DFT results

* o-silicon monophosphide, ultrathin sheet, 1-layer: PBEsol+D3 (remark: doubtful: it includes the strain energy of another functional's geometry) formation energy -0.1 eV per atom
* AlCu in C2/m: rVV10 (remark: doubtful: it includes the strain energy of another functional's geometry) formation energy -0.1 eV per atom [lab value: AlCu (η2, C2/m): formation enthalpy = -39.9 kJ/mol]
* Mg6SiSn2 in Immm: PBEsol formation energy -0.2 eV per atom
* InPdZnZr2 in Cmmm: WC (remark: doubtful: it includes the strain energy of another functional's geometry) formation energy -0.5 eV per atom